DFT results

(101) surface of α-cristobalite SiO<sub>2</sub> with 4.9 Q³ silanols/nm², band of the skeletal bend at C bonded to three C and O (mixed with the skeletal bend at Hf bonded to two Cl and three O; rock of CH3 bonded to C; one mode per cell) at the reacting site after the step O-HfCl3* + tBuOH → O-HfCl2(OtBu)* + HCl (earlier: HfCl4 binds at O-H and loses Cl as HCl), 1.6 nm² cell
functional: r2SCAN+rVV10
remark: such values missed their lab check in r2SCAN+rVV10; the product may have lower forms
harmonic vibrational wavenumber ν̃: 481 1/cm
harmonic frequency of the deuterated isotopologue (D replacing H): 437 1/cm